First-principles data

At the B2GP-PLYP-D3(BJ)//ωB97X-D3(BJ) level, the gas-phase dissociative ionization e⁻ + MoCpBr2 → MoCpBr⁺ + Br + 2 e⁻ (remark: not checked against measurements) shows a thermochemical threshold energy at 0 K of 9.84 eV.

According to LDA, the polar Pca2₁ phase of Hf0.5Zr0.5O2 with 12.5 cat.% Sn (zero pressure, one Hf14Zr14Sn4O64 SQS) has a mean static permittivity (at fixed strain) of 22.5, a static permittivity along the long axis a (at fixed strain) of 19.4, a static permittivity along b (at fixed strain) of 24.2 and a static permittivity along the polar axis c (at fixed strain) of 23.9.